## Ti2Cr3Mo (R-3m)
MACE-MPA-0 (machine-learned potential) results
arithmetic mean of the Voigt and Reuss shear moduli: 52.54 GPa
Young's modulus E in the Hill approximation: 143.8 GPa
Γ-point frequency of the computational cell's topmost phonon branch: 316.1 1/cm
alloy formation enthalpy from the Fd-3m parent compounds TiCr2 and TiMo2: 41.93 meV per atom
Poisson's ratio from the Hill-averaged bulk and shear moduli: 0.368
longitudinal wave velocity of the polycrystalline aggregate: 6.135 km/s

## Sc2InSb (R-3m)
MACE-MPA-0 (machine-learned potential) results
arithmetic mean of the Voigt and Reuss shear moduli: 21.75 GPa
Young's modulus E in the Hill approximation: 56.87 GPa
second-order elastic constant C11: 74.82 GPa
second-order elastic constant C12: 29.27 GPa
second-order elastic constant C13: 40.11 GPa
second-order elastic constant C33: 76.03 GPa

## CsRb2KAu2Bi2 (Pm)
GGA-PBEsol results
arithmetic mean of the Voigt and Reuss shear moduli: 5.84 GPa
Young's modulus E in the Hill approximation: 15.44 GPa
Γ-point frequency of the computational cell's topmost phonon branch: 151.4 1/cm
alloy formation enthalpy from the Pm parent compounds CsK3Au2Bi2 and CsRb3Au2Bi2: -0.114 meV per atom
Poisson's ratio from the Hill-averaged bulk and shear moduli: 0.322
longitudinal wave velocity of the polycrystalline aggregate: 1.884 km/s

## In3NPAs (Imm2)
r²SCAN results
arithmetic mean of the Voigt and Reuss shear moduli: 34.23 GPa
Young's modulus E in the Hill approximation: 89.85 GPa
Poisson's ratio from the Hill-averaged bulk and shear moduli: 0.312
Vickers hardness (empirical model): 5.169 GPa
longitudinal wave velocity of the polycrystalline aggregate: 4.707 km/s
polycrystalline shear wave velocity: 2.459 km/s

## ZnBi2F8 (C2/m)
SevenNet-l3i5 (machine-learned potential) results
arithmetic mean of the Voigt and Reuss shear moduli: 25.92 GPa
Young's modulus E in the Hill approximation: 68.28 GPa
Poisson's ratio from the Hill-averaged bulk and shear moduli: 0.317
longitudinal wave velocity of the polycrystalline aggregate: 3.875 km/s
polycrystalline shear wave velocity: 2.005 km/s
Debye temperature derived from elastic moduli: 271.7 K

## HgZnCd2SSe3 (Cm)
GGA-PBEsol results
arithmetic mean of the Voigt and Reuss shear moduli: 18.02 GPa
Young's modulus E in the Hill approximation: 48.89 GPa
Γ-point frequency of the computational cell's topmost phonon branch: 292.7 1/cm
alloy formation enthalpy from the Cm parent compounds HgZn3SSe3 and HgCd3SSe3: 2.540 meV per atom
Poisson's ratio from the Hill-averaged bulk and shear moduli: 0.357
longitudinal wave velocity of the polycrystalline aggregate: 3.639 km/s

## Cs4OI2 (I4/mmm)
GGA-PBEsol results
arithmetic mean of the Voigt and Reuss shear moduli: 4.25 GPa
Young's modulus E in the Hill approximation: 11.32 GPa
second-order elastic constant C11: 23.53 GPa
second-order elastic constant C12: 3.80 GPa
second-order elastic constant C13: 5.82 GPa
second-order elastic constant C33: 22.39 GPa

## K2AlO2F (P-3m1)
PET-OMat-S (machine-learned potential) results
arithmetic mean of the Voigt and Reuss shear moduli: 45.11 GPa
Young's modulus E in the Hill approximation: 115.4 GPa
second-order elastic constant C11: 139.0 GPa
second-order elastic constant C12: 75.43 GPa
second-order elastic constant C13: 37.01 GPa
second-order elastic constant C33: 209.7 GPa

## TaNbCu3In3 (P4mm)
PET-OMAD-S (machine-learned potential) results
arithmetic mean of the Voigt and Reuss shear moduli: 53.62 GPa
Young's modulus E in the Hill approximation: 140.3 GPa
second-order elastic constant C11: 192.2 GPa
second-order elastic constant C12: 85.82 GPa
second-order elastic constant C13: 92.19 GPa
second-order elastic constant C33: 175.1 GPa

## ordered Cd0.8Hg0.2Se (R3m)
Stillinger-Weber (force field) results
arithmetic mean of the Voigt and Reuss shear moduli: 28.37 GPa
Young's modulus E in the Hill approximation: 72.25 GPa
second-order elastic constant C11: 93.91 GPa
second-order elastic constant C12: 34.28 GPa
second-order elastic constant C13: 31.24 GPa
second-order elastic constant C33: 96.97 GPa

## Na2ThPbSeS3 (Pm)
SevenNet-0 (machine-learned potential) results
arithmetic mean of the Voigt and Reuss shear moduli: 15.72 GPa
Young's modulus E in the Hill approximation: 40.87 GPa
Poisson's ratio from the Hill-averaged bulk and shear moduli: 0.300
longitudinal wave velocity of the polycrystalline aggregate: 3.252 km/s
polycrystalline shear wave velocity: 1.737 km/s
Debye temperature derived from elastic moduli: 194.2 K

## ZrSn5N8 (R-3m)
PET-MAD-S 1.6+D3(BJ) (machine-learned potential) results
arithmetic mean of the Voigt and Reuss shear moduli: 101.0 GPa
Young's modulus E in the Hill approximation: 257.4 GPa
second-order elastic constant C11: 348.8 GPa
second-order elastic constant C12: 124.9 GPa
second-order elastic constant C13: 105.0 GPa
second-order elastic constant C33: 343.5 GPa

## Hf3CN2 (Immm)
PET-OMAD-S (machine-learned potential) results
arithmetic mean of the Voigt and Reuss shear moduli: 168.4 GPa
Young's modulus E in the Hill approximation: 413.1 GPa
Poisson's ratio from the Hill-averaged bulk and shear moduli: 0.227
longitudinal wave velocity of the polycrystalline aggregate: 5.906 km/s
polycrystalline shear wave velocity: 3.510 km/s
Debye temperature derived from elastic moduli: 510.4 K

## TiAgZn (P-6m2)
SevenNet-0 (machine-learned potential) results
arithmetic mean of the Voigt and Reuss shear moduli: 22.72 GPa
Young's modulus E in the Hill approximation: 63.57 GPa
second-order elastic constant C11: 145.2 GPa
second-order elastic constant C12: 113.6 GPa
second-order elastic constant C13: 71.29 GPa
second-order elastic constant C33: 146.0 GPa

## ordered Si0.5Sn0.5 (Pmma)
GGA-PBEsol results
arithmetic mean of the Voigt and Reuss shear moduli: 32.81 GPa
Young's modulus E in the Hill approximation: 83.27 GPa
Poisson's ratio from the Hill-averaged bulk and shear moduli: 0.269
Vickers hardness (empirical model): 4.954 GPa
longitudinal wave velocity of the polycrystalline aggregate: 4.768 km/s
polycrystalline shear wave velocity: 2.680 km/s

## Au2SnInSb (P3m1)
PET-OMat-S (machine-learned potential) results
arithmetic mean of the Voigt and Reuss shear moduli: 3.61 GPa
Young's modulus E in the Hill approximation: 10.61 GPa
second-order elastic constant C11: 66.65 GPa
second-order elastic constant C12: 62.97 GPa
second-order elastic constant C13: 52.44 GPa
second-order elastic constant C33: 65.19 GPa